First-principles data

We ran r2SCAN+SOC on a neutral La_Rh center in LaRhAl5 intermetallic (space group P4/mmm) (vs. pure elements, 28 atoms/cell) (remark: doubtful: it includes the strain energy of another functional's geometry) and found that its formation enthalpy is 3.9 eV.
When MnGeCl4 (space group C2/m) is calculated with HSE06 hybrid DFT, the calculated band-gap energy is 4.0 eV.
We ran r2SCAN+D3(BJ)-ATM on a neutral La interstitial in La6IrO12 (space group R-3) (38-atom cell, from the pure elements) (remark: doubtful: the run may have ended in a false, metastable or unconverged electronic or spin state) and found that its formation enthalpy is -3.7 eV.
When a (010) slab of titanium telluride Ti2Te3 (space group C2/m) (d_slab = 3.7 Å) is calculated with HSE12s (remark: doubtful: it includes the strain energy of another functional's geometry), the surface energy σ is 0.3 J/m2.
When the (111) surface of Cs2PoI6 (space group Fm-3m) (20.3 Å film) is calculated with TM, the IP is 5.8 eV.
We ran optB88-vdW on an Au_Cu center in Ca4Cu intermetallic (space group Pm-3m) (substituted fraction x = 1/8) and found that its energy of substitution is -1.5 eV.
When Li3Ag2Cu intermetallic (space group Amm2) is calculated with AM05 (remark: doubtful: it includes the strain energy of another functional's geometry), the ΔE_mix vs. Amm2 Ag5Cu and Amm2 Li5Cu is -125.7 meV/atom.
We ran r2SCAN meta-GGA on a (001) slab of TiZnBi intermetallic (space group I4/mmm) (d_slab = 13.7 Å) and found that its surface energy σ is 0.3 J/m2.